Within HSE06 (on a learned potential's structures, which DFT didn't relax again where its forces were small, with any size correction from that potential's own relaxations, and in HSE06's lattice), α-Mn3O4 is found to have an Em (Cu_i, lowest-barrier path, HSE06) of 0.388 eV. NaCuTe in P4/nmm was studied in hybrid DFT (HSE06), where its calculated bandgap equals 1.68 eV. Within r2SCAN+rVV10, Cu2Pd3Se4 in P21/c is found to have a bulk modulus K of 80 GPa. Within DFT (r2SCAN), monoclinic SrAuO2 in No. 12 is found to have a volumetric mass density of 8.31 g/cc, an energy relative to the most stable decomposition products of 47 meV/atom and a cohesive energy of 4.39 eV atom⁻¹. Cr3MnGa2 in P4mm was studied in DFT (r2SCAN), where its atomic volume equals 13.9 Å³/atom. A neutral Mg monovacancy (VMg) in tetragonal AgMg2GaS4 in No. 121 (Mg-rich limit) was studied in DFT (r2SCAN), where its E_form equals 5.88 eV. monoclinic InB15As8P8 in No. 5 was studied in r2SCANh, where its calculated bandgap equals 1.28 eV. Within DFT (r2SCAN), the (10-11) surface of PbSb2O6-type SrSb2O6 in No. 162 is found to have an E_surf of 0.99 J m⁻². trigonal Rb3Bi2I6Cl3 in No. 164 was studied in hybrid DFT (HSE06), where its calculated bandgap equals 2.62 eV. monoclinic BaBiO3 in No. 12 was studied in r2SCAN, with faces that a learned potential relaxed and DFT didn't, where its energy of formation of a 5 nm nanocrystal based on surface slabs optimised with an ML potential instead of DFT equals -1.894 eV atom⁻¹. Within DFT (r2SCAN), arsenopyrite-type FeAsSe is found to have a volumetric mass density of 7.40 g/cc, an energy relative to the most stable decomposition products of 82 meV/atom and a cohesive energy of 3.56 eV atom⁻¹. Experimentally, FeAsSe (P21/c) has a density of 7.24 g/cm³ (arsenopyrite type, 298 K, X-ray density). The (012) surface of monoclinic Ni3IrSi4 in No. 11 was studied in RPBE, where its DFT-RPBE adsorption energy E_ads of H equals -0.58 eV. Within DFT (r2SCAN), rhombohedral YO in No. 166 is found to have a degree of elongation of the equilibrium particle shape of 1.31, a flatness of the crystal's equilibrium form of 1, a Wulff area fraction of the main facet family of 56 %, a surface energy weighted by Wulff facet area fractions of 0.97 J m⁻², a formation energy E_f of 5 nm NPs of -2.995 eV atom⁻¹ and a sphericity of the Wulff shape of 0.92. Within DFT (r2SCAN), orthorhombic Sr3Al8 in No. 71 is found to have a net magnetic moment μ of 0.00 Bohr magnetons per atom. The (310) surface of tetragonal SrPt4Si4 in No. 97 was studied in DFT (r2SCAN), where its E_surf equals 1.15 J m⁻². Within DFT (r2SCAN), the (001) surface of monoclinic Y5Te7 in No. 12 is found to have a r2SCAN-calculated energy of nondissociative adsorption of CH4 of -0.26 eV. Br at an interstitial site (Br_i) in orthorhombic AgPS in No. 62 was studied in r2SCAN, against HSE06's band edges, where its donor energy level below the bottom of the conduction band equals 0.38 eV, its acceptor energy level EA measured from the top of the valence band equals 0.87 eV and its min(ET − EV, EC − ET) for the deepest defect level equals 0.38 eV. Within r2SCAN with the RPA's correction, a neutral C monovacancy (v_C) in rock-salt VC in No. 225 is found to have a RPA-corrected carbon vacancy formation energy of -0.48 eV. tetragonal LiAg3Ga20S32 in No. 121 was studied in hybrid DFT (HSE06), where its net magnetic moment μ equals 0.00 Bohr magnetons per atom. Within DFT (r2SCAN), Na2ZrO3 in C2/c is found to have a bulk modulus K of 105 GPa. cubic K4CS4 in No. 215 (spin-restricted) was studied in HSEsol, where its calculated bandgap equals 2.60 eV. Within hybrid DFT (HSE06), tetragonal double perovskite Sr2ZnWO6 is found to have a calculated bandgap of 4.71 eV. The (101) surface of tetragonal NdMg12 in No. 139 was studied in DFT (r2SCAN), where its E_surf equals 0.82 J m⁻². NaCaBN2 in I-4m2 was studied in DFT (r2SCAN), where its E_f equals -1.04 eV atom⁻¹.